DFT results

formula & space group & theory & remark & formation energy per atom [eV per atom] \\
\hline
K2HF & R-3m & GGA-PBEsol & - & -1.46 \\
Ni$_3$Co$_2$Fe$_3$B$_4$ & Cm & optPBE-vdW & doubtful: it includes the strain energy of another functional's geometry & -0.20 \\
Sc3Hf2NbN6 & C2/m & GGA-PBEsol & - & -1.94 \\
Cu$_3$Ag & R$\bar{3}$m & BEEF-vdW & doubtful: it includes the strain energy of another functional's geometry & 0.11 \\